decomposition of adsorbed CH3C(CH)(O)O to adsorbed CH3C(O)O and adsorbed CH on the Ru(10-11) surface by harmonic transition-state theory on r2SCAN+rVV10//rev-vdW-DF2 (remark: the same calculation in rev-vdW-DF2 missed its lab check on barriers) => log10 of the forward rate constant in s⁻¹ at 200 °C 11.2, log10 of the forward rate constant in s⁻¹ at 300 °C 11.6, log10 of the forward rate constant in s⁻¹ at 400 °C 11.8, log10 of the reverse rate constant in s⁻¹ at 300 °C, per site at unit coverages -3.3
the reaction AlI* → Al* + I* on Mo(110) by harmonic transition-state theory on rev-vdW-DF2 (remark: this method missed its lab check on barriers) => log10 of the forward rate constant in s⁻¹ at 200 °C 12.1, log10 of the forward rate constant in s⁻¹ at 300 °C 12.1, log10 of the forward rate constant in s⁻¹ at 400 °C 12.1, log10 of the reverse rate constant in s⁻¹ at 300 °C, per site at unit coverages 8.3, log10 γ at 300 °C, γ = reaction probability per gas-surface collision 0.0